Simulation summary

Formula & System & Theory & Remark & d(I–Ti) [Å] & I–Co bond length to the surface [Å] & I–Si bond length to the surface [Å] & Vertical distance above the highest heavy atom of the adsorbate-free surface [Å] \\
\hline
adsorbate-free (111) surface of CoSi$_{2}$ with Si/Co/Si as its top three atomic layers & I atom (in I3Ti; bonded to Ti, and to Co and Si of the surface) of reacted TiI4 (split into I3Ti (on Co and Si) and I (on Co and Si)), surface coverage 0.91 nm⁻² & r²SCAN+rVV10 & other products may be lower & 2.99 & 2.64 & 2.77 & 2.2 \\